Computed values

formula	space group	functional	result
Pd$_2$V$_3$	No. 139	r²SCAN	maximum spin moment within an atomic sphere 1.14 μ_B
GaZr4S8	R-3m	r2SCAN+rVV10	ratio of absorption cross-section to particle volume for a small sphere suspended in water at wavelengths of 400 to 700 nm 9.0 μm²/μm³; ratio of absorption cross-section to particle volume for a small sphere suspended in water at wavelengths of 700 to 1350 nm 4.9 μm²/μm³
In$_2$Zn$_3$Pt$_2$	No. 194	r²SCAN	ρλ product along the least favorable axis 13.4 ×10⁻¹⁶ Ω m²
Cu$_2$La$_3$Si$_4$	No. 12	r²SCAN	ε′(633 nm) 2.8; imaginary part of the relative permittivity at 633 nm 16